We ran r2SCAN on neutral Vac<sub>Mg</sub> (8-fold site) in tetragonal ordered Ba<sub>0.75</sub>Sr<sub>0.25</sub>Mg in P4/mmm (supercell of 32 atoms) and found that its electronic density of states near the Fermi level (within about 0.4 eV) is 0.964 states/eV per atom.
When hexagonal InPt<sub>2</sub>Tb in P6<sub>3</sub>/mmc is calculated with PBEsol, the cell volume per atom is 20 Å³ per atom.
When rhombohedral Co<sub>2</sub>Fe<sub>3</sub>Ni<sub>2</sub> in R3m is calculated with LDA (remark: doubtful: it includes the strain energy of another functional's geometry), the formation energy per atom is 0.1 eV atom⁻¹.
When neutral Vac<sub>Se</sub> in trigonal S<sub>2</sub>Se<sub>2</sub>SnTa in P-3m1 (24-atom simulation cell, with respect to the elemental phases) is calculated with MACE-MPA-0 (machine-learned potential) (remark: doubtful: it includes the strain energy of another functional's geometry), the formation energy E<sub>f</sub> is 1.9 eV.
When Bi<sub>Sn</sub> in trigonal Sn<sub>2</sub>Ta in P3<sub>1</sub>12 (1-in-18 replacement) is calculated with PBEsol, the electronic density of states near the Fermi level (within about 0.4 eV) is 0.437 states/eV per atom.
When orthorhombic Co<sub>2</sub>Ge<sub>3</sub>Hf<sub>3</sub> in Cmcm is calculated with HSE06, the computed bandgap energy is 0.0 eV.
We ran r²SCAN+D3(BJ) on the (100) facet of tetragonal CuSr<sub>2</sub> in I4/mmm (9.5 Å thick film) and found that its surface energy σ is 0.8 J/m^2.
We ran HSE06 on a neutral La-on-Pd antisite (site 1 of 3) in La2Pd4Zn3In in P-4m2 (30-atom cell, from the pure elements) (remark: doubtful: it includes the strain energy of another functional's geometry) and found that its formation energy E<sub>f</sub> is 2.4 eV.
When neutral Vac<sub>As</sub> in a sheet of As<sub>2</sub>SeTe<sub>2</sub> (60-atom simulation cell, with respect to the elemental phases) is calculated with r2SCAN (remark: doubtful: the cells may differ in a second way, such as a distortion that only some of them made, so their differences needn't come from the stated change), the formation energy E<sub>f</sub> is 1.6 eV.
When the (110) surface of Ag4Cu in C2/c (8.7 Å film) is calculated with EAM (force field), the surface energy σ is 1.1 J/m^2.
When neutral Vac<sub>Ag</sub> (site 2 of 2) in tetragonal Ag<sub>3</sub>Au<sub>12</sub>Cr in P4/mmm (supercell of 32 atoms) is calculated with r2SCAN, the electronic density of states near the Fermi level (within about 0.4 eV) is 0.331 states/eV per atom, the spin polarization near the Fermi level is 7.32 %, the total spin moment m<sub>s</sub> of the cell is 8.937 Bohr magnetons and the largest on-site spin moment is 4.035 Bohr magnetons.
When the (11-20) facet of trigonal Cd<sub>2</sub>MgSTe<sub>2</sub> in P3m1 (8.8 Å thick film) is calculated with r2SCAN, the surface energy σ is 0.3 J/m^2.
We ran r2SCAN on the (100) facet of orthorhombic AlCuZn<sub>2</sub> in Pmmn (6.4 Å thick film) and found that its mean nearest-neighbor separation is 2.607 angstrom, its slab thickness between the outermost nuclei is 4.535 angstrom and its minimum atomic pair distance r<sub>min</sub> is 2.581 angstrom.
When the (110) facet of tetragonal HfMg<sub>3</sub>Sc<sub>4</sub> in P4/mmm (9.1 Å thick film) is calculated with r2SCAN, the surface energy σ is 1.2 J/m^2.
We ran HSE06 on orthorhombic NiScTi in Pnma and found that its electronic density of states near the Fermi level (within about 0.4 eV) is 0.447 states/eV per atom.
We ran vdW-DF on the (11-20) surface of ScAgSn in P-6m2 (11.7 Å film) and found that its electronic density of states near the Fermi level (within about 0.2 eV) is 0.793 states/eV per atom.
When tetragonal Cr<sub>7</sub>V in I4/mmm is calculated with PBEsol, the frequency of the lowest Γ-point optical mode (negative values denote imaginary frequencies) is 191.8 cm-1.
We ran HSE06 on Ir substituting for Rh in RhPt3 in I4/mmm (1 in 8) and found that its electronic density of states near the Fermi level (within about 0.4 eV) is 1.210 states/eV per atom.
When the (10-11) facet of trigonal In<sub>6</sub>MgSn<sub>2</sub> in P-3m1 (8.2 Å thick film) is calculated with mTASK (remark: doubtful), the work function Φ is 3.6 eV.
We ran LDA on neutral H<sub>i</sub> in orthorhombic ordered Mg<sub>0.5</sub>Cd<sub>0.5</sub>S<sub>0.75</sub>Se<sub>0.25</sub> in Cmmm (32-atom simulation cell, with respect to the elemental phases) (remark: doubtful: it includes the strain energy of another functional's geometry) and found that its formation energy E<sub>f</sub> is 0.6 eV.
We ran AM05 on orthorhombic Sc<sub>2</sub>Se<sub>3</sub> (scandium sesquiselenide) in Pnma (remark: doubtful: it includes the strain energy of another functional's geometry) and found that its formation energy per atom is -1.7 eV atom⁻¹.
We ran optB88-vdW on Zn<sub>Al</sub> (site 3 of 3) in orthorhombic AgAl<sub>4</sub>Au<sub>3</sub>Sr<sub>2</sub> in C222 (1-in-12 replacement) (remark: doubtful: it includes the strain energy of another functional's geometry) and found that its substitution energy E<sub>sub</sub> is 0.4 eV.
When a 2D form of ordered Zr<sub>0.75</sub>Ti<sub>0.25</sub>SSe is calculated with HSE03 (remark: doubtful: it includes the strain energy of another functional's geometry), the mixing energy relative to isostructural TiSSe and ZrSSe sheets is 14.01 meV/atom.
When Re<sub>Pd</sub> in trigonal In<sub>3</sub>Pd<sub>2</sub> in P-3m1 (1-in-12 replacement) is calculated with PBEsol (remark: doubtful), the substitution energy E<sub>sub</sub> is 2.8 eV.
We ran r²SCAN+D3(BJ) on Re substituting for Cu (site 1 of 2) in kesterite Cu2ZnGeS4 in I-4 (1 in 10) (remark: doubtful: it includes the strain energy of another functional's geometry) and found that its substitution energy E<sub>sub</sub> is 3.9 eV.
We ran rVV10 on DySI in Pmmn (remark: not the ground state) and found that its largest on-site spin moment is 4.827 Bohr magnetons.
We ran PET-OMat-S+D3(BJ) (machine-learned potential) on the (110) facet of monoclinic AuCl<sub>4</sub>K<sub>5</sub> in C2/m (12.6 Å thick film) and found that its surface energy σ is 0.4 J/m^2.
We ran LDA on a neutral B interstitial in Ag2Zn3Al2 in C2/m (28-atom cell, from the pure elements) (remark: doubtful: it includes the strain energy of another functional's geometry) and found that its formation energy E<sub>f</sub> is 1.4 eV.
When triclinic Ag<sub>3</sub>Co<sub>3</sub>NiRu in P1 is calculated with PBEsol, the average bond length from Ni to its 12 closest atoms is 2.588 angstrom.
When the (100) facet of orthorhombic Ba<sub>3</sub>Ga<sub>2</sub>Pd<sub>2</sub> in Immm (4.3 Å thick film) is calculated with r2SCAN, the mean nearest-neighbor separation is 2.822 angstrom, the slab thickness between the outermost nuclei is 3.256 angstrom and the minimum atomic pair distance r<sub>min</sub> is 2.402 angstrom.
We ran HSE06 on the (010) facet of orthorhombic InBi (indium monobismuthide) in Pmmn (11.3 Å thick film) (remark: doubtful) and found that its electronic density of states near the Fermi level (within about 0.2 eV) is 0.467 states/eV per atom.
We ran OFR2 on monoclinic Pb<sub>6</sub>S<sub>5</sub>Te in C2/m (remark: doubtful) and found that its effective mass of electrons is 0.17 m_0.